{"formula": "TaWN", "sg": "P4/nmm", "case": "(100) facet, film 7.7 angstroms in thickness", "xc": "HSE12s", "vacuum work function [eV]": 3.9}
{"formula": "Ag4Zn3", "sg": "I4/mmm", "case": "(100) facet, film 7.6 angstroms in thickness", "xc": "HSE06", "vacuum work function [eV]": 4.0}
{"formula": "L12 AgCu3", "sg": "Pm-3m", "case": "(111) surface, 6.4 Å film", "xc": "HSE06", "remark": "doubtful", "vacuum work function [eV]": 4.5}
{"formula": "pyrite-type GeN2", "case": "(110) facet, film 5.0 angstroms in thickness", "xc": "MS-B86bl", "vacuum work function [eV]": 4.9}
{"formula": "Rh3Sn4", "case": "(100) thin film, ca. 12 Å thick, outermost rhodium exchanged for copper", "xc": "WC", "vacuum work function [eV]": 4.1}
{"formula": "L12 UIr3", "case": "(111) facet, film 6.9 angstroms in thickness", "xc": "r2SCAN", "vacuum work function [eV]": 4.2}
{"formula": "La2Cu3Si", "sg": "P63/mmc", "case": "(10-10) surface, 14.3 Å film", "xc": "vdW-DF-cx", "vacuum work function [eV]": 1.7}
{"formula": "Mg2Sc2Ag3", "sg": "R-3m", "case": "(0001) facet, film 7.1 angstroms in thickness", "xc": "vdW-DF", "vacuum work function [eV]": 3.2}
{"formula": "Ti3Ru2Pt", "sg": "P4/mmm", "case": "(101) facet, film 11.7 angstroms in thickness", "xc": "vdW-DF3-opt1", "vacuum work function [eV]": 4.0}
{"formula": "vanadium tetraphosphide", "sg": "C2/c", "case": "(001) facet, film 5.4 angstroms in thickness", "xc": "r2SCAN", "vacuum work function [eV]": 5.2}
{"formula": "La3Bi2Se", "sg": "P-3m1", "case": "(10-10) facet, film 3.9 angstroms in thickness", "xc": "PBEsol", "vacuum work function [eV]": 3.0}
{"formula": "MnAlTe4", "sg": "P2/m", "case": "2D sheet, layer number N = 1", "xc": "mBEEF", "vacuum work function [eV]": 5.5}
{"formula": "VCr5", "sg": "Cmmm", "case": "(010) surface, 6.0 Å film", "xc": "vdW-DF3-opt1", "vacuum work function [eV]": 5.1}
{"formula": "YNb2O6", "sg": "C2/m", "case": "(010) facet, film 5.7 angstroms in thickness", "xc": "r2SCAN", "vacuum work function [eV]": 3.0}
{"formula": "TiSn2TaS8", "case": "neutral vacant S site (Va_S) (next to 1 Sn and 2 Ta) in a sheet, calculated in a cell of 36 atoms", "xc": "rev-vdW-DF2", "remark": "doubtful", "vacuum work function [eV]": 5.6}
{"formula": "LaPdIn2", "sg": "Cmcm", "case": "(001) facet, film 14.9 angstroms in thickness", "xc": "mBEEF", "vacuum work function [eV]": 4.0}
{"formula": "Pt3CuAl2", "sg": "P4/mmm", "case": "(110) facet, film 4.0 angstroms in thickness", "xc": "r2SCAN+SOC", "vacuum work function [eV]": 4.9}
{"formula": "NbNi2", "sg": "I4/mmm", "case": "(001) facet, film 15.6 angstroms in thickness", "xc": "r2SCAN", "vacuum work function [eV]": 5.1}
{"formula": "Ti2NbC2N", "sg": "I4mm", "case": "(100) facet, film 9.2 angstroms in thickness", "xc": "r2SCAN", "vacuum work function [eV]": 3.5}
{"formula": "FrAlGe", "sg": "P4/nmm", "case": "(100) facet, film 10.8 angstroms in thickness", "xc": "r2SCAN", "vacuum work function [eV]": 2.4}
{"formula": "Co2Pt2Ni3", "sg": "C2/m", "case": "(100) facet, film 12.0 angstroms in thickness", "xc": "r2SCAN", "vacuum work function [eV]": 4.5}
{"formula": "Mg2Hf2Pt3", "sg": "R-3m", "case": "(10-11) facet, film 11.7 angstroms in thickness", "xc": "HSE06", "vacuum work function [eV]": 3.2}
{"formula": "TaPt3Ni", "sg": "C2/c", "case": "(001) facet, film 4.4 angstroms in thickness", "xc": "HSE06", "vacuum work function [eV]": 5.2}
{"formula": "Nb4MoGe3", "sg": "I4/mcm", "case": "(101) facet, film 9.0 angstroms in thickness", "xc": "PBEsol", "vacuum work function [eV]": 4.2}